Ba2ScO3 (#71) by HISS → density of states within about 0.2 eV of the Fermi energy 0.105 states/eV per atom
NbPtS3Se (#156) by SCAN+rVV10 → density of states within about 0.2 eV of the Fermi energy 0.651 states/eV per atom